First-principles data

Compound; Case; Theory; Remark; Result
wurtzite AlN alloyed with In and Y at 16.7% and 16.7% of the cation sites, respectively; stress-free, one quasi-random Al32In8Y8N48 cell, uniform polarization reversal through the layered hexagonal structure; r2SCAN; not checked against measurements; "ferroelectric switching barrier 267.7 meV per formula unit; energy of the switched state relative to the initial state, with the dopant sites unchanged 0.0 meV per formula unit; half of the polarisation reversal 2P_s along the c-axis 116.7 μC cm⁻²"
Ba- and Nb-codoped o-ZrO2 (Pca2₁), Ba at 3.12% and Nb at 6.25% of the cation sublattice; stress-free, one quasi-random Zr29Nb2BaO64 cell, uniform polarization reversal with oxygen crossing the cation planes, through Pbcm; r2SCAN; not checked against measurements; "ferroelectric switching barrier 123.8 meV per formula unit; energy of the switched state relative to the initial state, with the dopant sites unchanged -1.4 meV per formula unit; half of the polarisation reversal 2P_s along the c-axis 67.9 μC cm⁻²"
Ba-substituted polar orthorhombic ZrO2 with Ba on 6.25% of cation sites and 3.12% of the O sites vacant to compensate it; (111) film at 0% biaxial strain, one quasi-random Zr30Ba2O62 cell, uniform polarization reversal with oxygen crossing the cation planes, through Pbcm; r2SCAN+rVV10; not checked against measurements; "ferroelectric switching barrier 112.7 meV per formula unit; energy of the switched state relative to the initial state, with the dopant sites unchanged 0.1 meV per formula unit; half of the polarisation reversal 2P_s along the c-axis 59.7 μC cm⁻²; OOP spontaneous polarization 34.6 μC cm⁻²"
Sc- and V-codoped o-HfO2 (Pca2₁), Sc at 9.38% and V at 9.38% of the cation sublattice; stress-free, one quasi-random Hf26Sc3V3O64 cell, uniform polarization reversal with oxygen crossing the cation planes, through Pbcm; r2SCAN; not checked against measurements; "ferroelectric switching barrier 143.6 meV per formula unit; energy of the switched state relative to the initial state, with the dopant sites unchanged 0.0 meV per formula unit; half of the polarisation reversal 2P_s along the c-axis 78.6 μC cm⁻²"
polar orthorhombic (Pca21) HfO2 with Sr on 3.12% of the cation sites, compensating vacancies on 1.56% of the O sites and uncompensated vacancies on 3.12% of the O sites; stress-free, one quasi-random Hf31SrO61 cell, uniform polarization reversal with the polar and spacer layers swapping roles; r2SCAN+rVV10; not checked against measurements; "ferroelectric switching barrier 75.0 meV per formula unit; energy of the switched state relative to the initial state, with the dopant sites unchanged 35.0 meV per formula unit; half of the polarisation reversal 2P_s along the c-axis 48.1 μC cm⁻²"
polar orthorhombic (Pca21) ZrO2 with Lu on 6.25% of the cation sites and compensating vacancies on 1.56% of the O sites; (111) film at -2% biaxial strain, one quasi-random Zr30Lu2O63 cell, uniform polarization reversal through the tetragonal structure; r2SCAN+rVV10; "not checked against measurements; probably an upper bound"; ferroelectric switching barrier 25.4 meV per formula unit
polar orthorhombic (Pca21) ZrO2 with Nd on 6.25% of the cation sites and compensating vacancies on 1.56% of the O sites; (111) film at -2% biaxial strain, one quasi-random Zr30Nd2O63 cell, uniform polarization reversal through the tetragonal structure; HSE06 on r2SCAN+rVV10 geometries; not checked against measurements; ferroelectric switching barrier 39.6 meV per formula unit
Ge- and Ti-codoped o-ZrO2 (Pca2₁), Ge at 3.12% and Ti at 3.12% of the cation sublattice; stress-free, one quasi-random Zr30GeTiO64 cell, uniform polarization reversal with oxygen crossing the cation planes, through Pbcm; r2SCAN+rVV10; not checked against measurements; "ferroelectric switching barrier 129.6 meV per formula unit; energy of the switched state relative to the initial state, with the dopant sites unchanged -0.2 meV per formula unit; half of the polarisation reversal 2P_s along the c-axis 72.7 μC cm⁻²"
Lu-substituted polar orthorhombic HfO2 with Lu on 6.25% of cation sites and 1.56% of the O sites vacant to compensate it; (001) film at 0% biaxial strain, one quasi-random Hf30Lu2O63 cell, lowest unconstrained path found for polarization reversal in 32 formula units; r2SCAN; "not checked against measurements; the path passes a structure below both polar states"; ferroelectric switching barrier 33.1 meV per formula unit
wurtzite AlN alloyed with In and Gd at 8.33% and 8.33% of the cation sites, respectively; stress-free, one quasi-random Al40In4Gd4N48 cell, lowest unconstrained path found for polarization reversal in 48 formula units; r2SCAN+rVV10; not checked against measurements; ferroelectric switching barrier 82.8 meV per formula unit
wurtzite GaN alloyed with Be and Zr at 8.33% and 8.33% of the cation sites, respectively; stress-free, one quasi-random Ga40Be4Zr4N48 cell, uniform polarization reversal through the layered hexagonal structure; LDA; not checked against measurements; "ferroelectric switching barrier 359.6 meV per formula unit; energy of the switched state relative to the initial state, with the dopant sites unchanged -6.8 meV per formula unit; half of the polarisation reversal 2P_s along the c-axis 132.0 μC cm⁻²"
polar orthorhombic (Pca21) HfO2 with Sn on 6.25% of the cation sites; (001) film at +2% biaxial strain, one quasi-random Hf30Sn2O64 cell, uniform polarization reversal with the polar and spacer layers swapping roles; LDA; not checked against measurements; "ferroelectric switching barrier 18.3 meV per formula unit; energy of the switched state relative to the initial state, with the dopant sites unchanged 0.0 meV per formula unit; half of the polarisation reversal 2P_s along the c-axis 48.3 μC cm⁻²"
wurtzite-structure ZnO with 8.33% of its cation sites occupied by Co; stress-free, one quasi-random Zn44Co4O48 cell, uniform polarization reversal through the layered hexagonal structure; LDA; "not checked against measurements; a structure has almost no gap, so the k-mesh may be too coarse"; "ferroelectric switching barrier 121.0 meV per formula unit; energy of the switched state relative to the initial state, with the dopant sites unchanged -0.2 meV per formula unit"
wurtzite AlN with In on 8.33% of the cation sites and Lu on 8.33% of the cation sites; stress-free, one quasi-random Al40In4Lu4N48 cell, uniform polarization reversal through the layered hexagonal structure; HSE06 on r2SCAN+rVV10 geometries; not checked against measurements; ferroelectric switching barrier 253.0 meV per formula unit
Pca2₁ ZrO2; (011) film at +3% biaxial strain, lowest unconstrained path found for polarization reversal in 32 formula units; HSE06 on r2SCAN+rVV10 geometries; "not checked against measurements; the path passes a structure below both polar states"; ferroelectric switching barrier 26.2 meV per formula unit
polar orthorhombic (Pca21) ZrO2 with La on 6.25% of the cation sites and compensating vacancies on 1.56% of the O sites; (001) film at -3% biaxial strain, one quasi-random Zr30La2O63 cell, lowest unconstrained path found for polarization reversal in 32 formula units; r2SCAN; "not checked against measurements; the path passes a structure below both polar states"; ferroelectric switching barrier 23.8 meV per formula unit
La-substituted polar orthorhombic HfO2 with La on 6.25% of cation sites and 1.56% of the O sites vacant to compensate it; (001) film at +1% biaxial strain, one quasi-random Hf30La2O63 cell, uniform polarization reversal through the tetragonal structure; r2SCAN+rVV10; "not checked against measurements; the tetragonal structure is no minimum here, so the path may pass by others"; "ferroelectric switching barrier 82.7 meV per formula unit; energy of the switched state relative to the initial state, with the dopant sites unchanged 44.1 meV per formula unit; half of the polarisation reversal 2P_s along the c-axis 44.4 μC cm⁻²"
wurtzite AlN co-doped with 25% Mg and 25% Zr on the cation sublattice, with the dopants filling adjacent basal planes one after another; stress-free, Al24Mg12Zr12N48 cell, uniform polarization reversal through the layered hexagonal structure; r2SCAN; not checked against measurements; "ferroelectric switching barrier 60.9 meV per formula unit; energy of the switched state relative to the initial state, with the dopant sites unchanged 0.0 meV per formula unit; half of the polarisation reversal 2P_s along the c-axis 116.9 μC cm⁻²"
In-substituted polar orthorhombic HfO2 with In on 6.25% of cation sites and 1.56% of the O sites vacant to compensate it; (111) film at +2% biaxial strain, one quasi-random Hf30In2O63 cell, uniform polarization reversal with the polar and spacer layers swapping roles; PBEsol; "not checked against measurements; another path to the same state is lower"; ferroelectric switching barrier 66.1 meV per formula unit
wurtzite GaN alloyed with Ca and Nb at 25% and 12.5% of the cation sites, respectively; stress-free, one quasi-random Ga30Ca12Nb6N48 cell, lowest unconstrained path found for polarization reversal in 48 formula units; LDA; not checked against measurements; ferroelectric switching barrier 52.8 meV per formula unit
wurtzite AlN alloyed with Mg and Si at 16.7% and 16.7% of the cation sites, respectively; (0001) film at -2% biaxial strain, one quasi-random Al32Mg8Si8N48 cell, uniform polarization reversal through the layered hexagonal structure; HSE06 on r2SCAN+rVV10 geometries; not checked against measurements; ferroelectric switching barrier 574.3 meV per formula unit
wurtzite Al0.67Sc0.33N co-doped with Zn on 4.17% of cation sites and O on 4.17% of anion sites; stress-free, one quasi-random Al30Sc16Zn2N46O2 cell, uniform polarization reversal through the layered hexagonal structure; r2SCAN; not checked against measurements; "ferroelectric switching barrier 96.6 meV per formula unit; energy of the switched state relative to the initial state, with the dopant sites unchanged 6.7 meV per formula unit"
La- and Mo-codoped o-ZrO2 (Pca2₁), La at 6.25% and Mo at 3.12% of the cation sublattice; stress-free, one quasi-random Zr29La2MoO64 cell, lowest unconstrained path found for polarization reversal in 32 formula units; HSE06 on r2SCAN+rVV10 geometries; not checked against measurements; ferroelectric switching barrier 6.7 meV per formula unit
wurtzite ZnO alloyed with Li and Ga at 25% and 25% of the cation sites, respectively; stress-free, one quasi-random Zn24Li12Ga12O48 cell, lowest unconstrained path found for polarization reversal in 48 formula units; r2SCAN+rVV10; not checked against measurements; ferroelectric switching barrier 46.9 meV per formula unit